Calculated properties

According to DFT-PBEsol, Gd substituting for La in La2Ir4GaSi3 (C222) (1 in 6) has a DOS within ~0.4 eV of EF of 0.550 states/eV per atom, a DOS spin polarization near EF of -1.30 %, a net spin magnetisation per cell of 7.067 μB and a largest local spin magnetic moment μ_spin of 6.996 μB.

At the r2SCAN+SOC level, a neutral Ca-on-Pd antisite (site 2 of 3) in Ca2Pd4CuAs3 (P-4m2) (30-atom cell) shows a DOS within ~0.4 eV of EF of 0.380 states/eV per atom.

According to r2SCAN+SOC, a substitutional Ga impurity at the Al site (Ga_Al) in tetragonal CrCuAl (No. 129) (1 in every 8 substituted) has a DOS within ~0.4 eV of EF of 0.406 states/eV per atom.

At the DFT-HSE06 level, a neutral Ca monovacancy (V_Ca) in trigonal CaYNi2As2 (No. 164) (24-atom supercell) shows a DOS within ~0.4 eV of EF of 0.359 states/eV per atom.

At the r2SCAN+rVV10 level, a substitutional Ru impurity at the Co site (Ru_Co) in monoclinic Hf4CoBi2 (No. 15) (1 in every 4 substituted) shows a DOS within ~0.4 eV of EF of 0.674 states/eV per atom.

According to HSE12s, a substitutional B impurity at the C site (B_C) (next to 3 Hf and 3 Nb) in rhombohedral Hf2Nb2Ti3C7 (No. 166) (x_B = 4.76%) has a DOS within ~0.4 eV of EF of 0.158 states/eV per atom.

At the DFT-r2SCAN level, orthorhombic SnSb3 (No. 25) (remark: doubtful: the cell may not be fully relaxed) shows a DOS within ~0.4 eV of EF of 0.453 states/eV per atom.

At the MS-PBEl level, tetragonal Fe13Co2Ni (No. 123) shows a DOS within ~0.4 eV of EF of 0.608 states/eV per atom, a DOS spin polarization near EF of -20.84 % and a largest local spin magnetic moment μ_spin of 2.711 μB.

At the DFT-PBEsol level, a substitutional Si impurity at the As site (Si_As) in trigonal Zr6FeAs2 (No. 157) (1 in every 6 substituted) shows a DOS within ~0.4 eV of EF of 0.911 states/eV per atom.

According to DFT-HSE06, Cu substituting for Au in Mg2YAu2 (I4/mmm) (1 in 10) has a DOS within ~0.4 eV of EF of 0.453 states/eV per atom.

According to DFT-HSE06, monoclinic Pt5Ni3Si8 (No. 6) has a DOS within ~0.4 eV of EF of 0.195 states/eV per atom.

According to DFT-PBEsol, RhPt12In3 (P4/mmm) has a DOS within ~0.4 eV of EF of 0.904 states/eV per atom.

According to HSE12, a substitutional In impurity at the Au site (In_Au) (5-fold site) in tetragonal YAu2Al4Si (No. 129) (1 in every 8 substituted) has a DOS within ~0.4 eV of EF of 0.152 states/eV per atom.

According to r2SCAN+D3(BJ), monoclinic NbWS4 (No. 8) has a DOS within ~0.4 eV of EF of 0.354 states/eV per atom.

According to DFT-PBEsol, Cd substituting for Si in FeB-type TiSi (Pnma) (1 in 16) has a DOS within ~0.4 eV of EF of 0.471 states/eV per atom.

According to DFT-HSE06, tetragonal Sr2PtNi3Sb4 (No. 115) has a DOS within ~0.4 eV of EF of 0.426 states/eV per atom.

At the DFT-r2SCAN level, rhombohedral ordered LaAs0.5Sb0.5 (No. 166) shows a DOS within ~0.4 eV of EF of 0.122 states/eV per atom.

According to DFT-PBEsol, C substituting for B in La3Rh9B2Ge (P-3m1) (16.7% C) has a DOS within ~0.4 eV of EF of 0.536 states/eV per atom.

At the HSEsol level, SrCaCuGe2Si (Fmmm) shows a DOS within ~0.4 eV of EF of 0.152 states/eV per atom.

At the DFT (LDA) level, a neutral Ni vacancy (4-fold site) in ScNi6P4 (P-6m2) (33-atom cell) shows a DOS within ~0.4 eV of EF of 0.553 states/eV per atom.

According to HSEsol, AlB2-type ScB2 (P6/mmm) has a DOS within ~0.4 eV of EF of 0.228 states/eV per atom.

At the DFT (LDA) level, monoclinic HfZrTiSe6 (No. 8) shows a DOS within ~0.4 eV of EF of 0.246 states/eV per atom.

According to DFT-r2SCAN, a neutral Al vacancy (site 3 of 5) in Pt3NiCuAl7 (Amm2) (24-atom cell) has a DOS within ~0.4 eV of EF of 0.488 states/eV per atom.

At the HSE12s level, Hf5NbPd4Al6 (Amm2) shows a DOS within ~0.4 eV of EF of 0.448 states/eV per atom.